- Fe₁ on α-cristobalite SiO₂(101) bearing 4.9 F per nm², adsorbed without reacting with the surface: PBEsol (remark: the same calculation in r2SCAN+rVV10 missed its lab check) −E_ads, relative to the free atom (positive for stable adsorption) 0.09 eV
- Al(Me-amd)(C₂H₅)₂ on the Al/Ni-terminated NiAl(110) surface, Me-amd: N,N'-dimethylacetamidinate: optB88-vdW//rev-vdW-DF2 (remark: the same calculation in rev-vdW-DF2 missed its lab check on binding energies) G_ads (harmonic), 10 Pa, 200 °C 0.16 eV
- a-In–Ga–Zn–O with cation ratio In:Ga:Zn = 2:3:1, Zn atom (bonded to 4 O and 1 H; to 5 O without the defect; 1.77 Å from the defect) at interstitial H (charge -1; as H on metal; nearest metals Zn at 1.6 Å, Zn at 1.8 Å, In at 2.6 Å, Ga at 3.1 Å and Ga at 3.4 Å): LAK on r2SCAN geometries (remark: such values missed their lab check; a learned potential made the glass; usually not the lowest form at this charge; includes a lasting rearrangement of the glass) C_Q(⁶⁷Zn) 11.0 MHz
- ordered AlSb₀.₇₅As₀.₂₅ (P4̄3m), phosphorus substituting for aluminum, ordered alloy: DD-RSH-CAM photoluminescence linewidth at 300 K for recombination of a conduction-band electron with the defect in charge state +1 0.22 eV
- a free-standing (100) film of 6 cation layers cut from polar orthorhombic (Pca21) ZrO2, polar axis c, with 3 H2O taken up on each face per 26 Å² cell: HSE06 on r2SCAN+rVV10 geometries (remark: the same calculation in r2SCAN+rVV10 missed its lab check; the bare film is only metastable) ΔE per adsorbed H₂O with respect to the clean film (negative when adsorption is favored) -0.899 eV
- non-crystalline HfO₂ on top of a single WS₂ monolayer, O atom (bonded to 3 Hf at 2.04 to 2.51 Å; 1.9 Å from the defect's centre; 2.8 Å into the amorphous HfO2 from the interface) at an O vacancy (charge +2; 2.1 Å into the amorphous HfO2 from the interface) in a stack: HSE06 on HSE06+D3(BJ) geometries (remark: one small model of the interface; includes a wider rearrangement of the stack) ground-state O partial charge from intrinsic atomic orbitals -0.81 e
- initially bare wurtzite ZnO(10-10), then modified (O replaced by 2 Cl: 0.7 per nm²), recoil ejection of ZnCl from the surface, kick along the outward normal to the group ZnCl as a whole with ligands that it shared with its neighbours, which has 2 Zn-O, 1 Zn-Cl and 1 Cl-Zn bonds to the surface and whose Zn lies 1.71 Å below the highest atom, 1.34 nm² cell at 0 K, one trajectory after a recoil of 7.225 eV: r2SCAN molecular dynamics (remark: may be off, as the trajectory didn't conserve energy well) ΔE_pot at 15.16 fs 0.95 eV, ΔE_pot at 31.61 fs 2.31 eV, ΔE_pot at 49.61 fs 3.52 eV, ΔE_pot at 70.61 fs 4.28 eV, ΔE_pot at 103.6 fs 4.69 eV, ΔE_pot at 157.6 fs 5.02 eV
- GB diffusion of Pd in the Σ5 (310)[001] symmetric tilt GB of fcc Rh: PBEsol (remark: the same calculation in r2SCAN missed its lab check; may depend on the cell's width) E_a along [001], with any defect formation energy included 1.74 eV, E_a along [13̄0], with any defect formation energy included 1.89 eV, activation energy in the easiest direction minus the bulk value -2.20 eV, activation energy in the easiest direction minus the bulk value, plus the segregation energy -2.56 eV
- first activated complex formed as HCl splits the aluminum–nitrogen bond of AlF₂(H₂O)-NHAl(OH)₂(H₂O) (a cluster mimicking AlN) in aqueous solution, 3 further explicit waters, etchant at 1 mol/L, its parts already together, a path on which the metal first binds the new group; at this point: Al-Cl forms and H transfer: B3LYP-D4/C-PCM Al-N bond distance (bond to the leaving group) 1.928 angstrom, imaginary frequency magnitude 726 cm-1, internuclear distance of the nascent Al–Cl bond 2.545 angstrom, entering group–reaction centre–leaving group angle 84 °
- ordered Mg₀.₇₅Cd₀.₂₅Te (P4̄3m), vanadium substituting for cadmium, ordered alloy: DD-RSH-CAM (remark: spin-orbit coupling matters here, and is left out; less sure for a partly filled d or f shell; this method missed its lab check) transition level ε(0/1+) measured from the VBM 0.75 eV, donor ionization energy (0/1+) 2.60 eV
- gas-phase dissociative ionization e⁻ + Sn(vinyl)3 → Sn(vinyl)2⁺ + C2H3 + 2 e⁻: CCSD(T)//ωB97X-D3(BJ) (remark: not checked against measurements) thermochemical threshold at 0 K 9.70 eV
- ordered Ga₀.₈₇₅Al₀.₁₂₅As (F4̄3m), bromine substituting for arsenic, ordered alloy, 16e site, 4 Ga neighbours at a mean 2.46 Å: r2SCAN with HSE06 band edges (remark: a further charge may be stable) highest stable charge state 2 e, lower limit of the stable charge states 0.00 e